We ran MACE-MPA-0 (machine-learned potential) on Cu2SiS3 [Imm2] and found that its formation enthalpy is -0.44 eV atom⁻¹.
We ran DFT-HSE06 on ordered Ba1.5Sr0.5PbS4 [C2] and found that its formation enthalpy is -1.40 eV atom⁻¹.
When B5N4As [I-4] is calculated with DFT-PBEsol (remark: without LO-TO splitting), the maximum zone-center phonon frequency (no LO-TO splitting) is 1008 cm^-1.
When LaTeF [P63/mmc] is calculated with AM05, the calculated min. direct gap is 0.936 eV.
We ran DFT (LDA) on intermetallic TiTaNb [I4mm] and found that its N(E) within ~0.2 eV of E_F is 1.762 states/eV per atom, its average band velocity magnitude at E_F is 3.339 10⁵ m/s, its free-carrier plasma energy averaged over all directions is 6.520 eV, its basal-plane Drude plasma energy ħω_p is 7.035 eV, its free-carrier plasma energy in the c direction is 5.342 eV and its mean ρ_0 × λ over crystal directions is 4.730 10⁻¹⁶ Ω m².
When ordered Cs0.5Na0.5AgTe [P-3m1] is calculated with DFT-HSE06 (remark: doubtful: two programs disagree under PBEsol), the lattice parameter c is 9.390 angstrom.
We ran vdW-DF2 on SrSb3 [C2/m] and found that its formation enthalpy is -0.44 eV atom⁻¹.
When cesium zinc fluoride (Cs2ZnF4) [I4/mmm] (lattice fixed to that of Fr2ZnF4) is calculated with DFT-HSE06, the calculated min. direct gap is 7.416 eV.
When Sr2AlNbO6 [Fm-3m] is calculated with DD-PBE0, the calculated min. direct gap is 5.043 eV.
We ran DFT-HSE06 on ordered In0.5Al1.5NAs [Cm] and found that its calculated E_gap is 0.00 eV.
We ran HSE03+SOC on Sc2SiTe [R-3m] (+2% (10-10) biaxial strain) and found that its N(E) within ~0.2 eV of E_F is 0.134 states/eV per atom, its strain energy per atom is 7.514 meV/atom and its ⟨σ_∥⟩ (tension positive) is 2.567 GPa.
When BiSbO3 [Pna21] (+3% uniaxial strain along [100]) is calculated with DFT-PBEsol, the lowest zone-centre optic mode frequency (negative when imaginary) is 33.41 cm^-1, the average high-frequency dielectric constant is 5.707 and the polarization-averaged long-wavelength refractive index is 2.389.
When lead tin telluride (Pb5SnTe6) [C2/m] (+0.75% (100) biaxial strain) is calculated with DFT-PBEsol, the strain energy per atom is 0.724 meV/atom and the ⟨σ_∥⟩ (tension positive) is 0.464 GPa.
We ran DFT-r2SCAN on palladium silver carbide (PdAgC2) [P63/mmc] (lattice fixed to that of PdAgO2) and found that its average nearest-neighbor distance is 2.082 angstrom and its avg. NN distance at the C site (4 neighbors) is 2.093 angstrom.
We ran vdW-DF-cx on Ba4SbTe2Br [I4/mmm] and found that its formation enthalpy is -1.87 eV atom⁻¹.
We ran DFT-HSE06 on intermetallic Sc2AgGa3 [Pmm2] and found that its average volume per atom is 18.2 Å3/atom.